DFT results

compound; space group; case; theory; remark; mean separation of the defect's sodium atom from 4 neighbouring silicon atoms [Å]
diamond cubic Si; Fd-3m; interstitial Na, charge +1, Td symmetry; RPBE at r2SCAN's lattice; may depend on the cell's size and k-points; 2.515